DFT results

| formula | space group | system | functional | ΔM_tot of the cell on adding one Be atom [μB] |
|---|---|---|---|---|
| Zr₅Al₃N | P6₃/mcm, No. 193 | Be in an interstitial position | DFT-r2SCAN | 0.00 |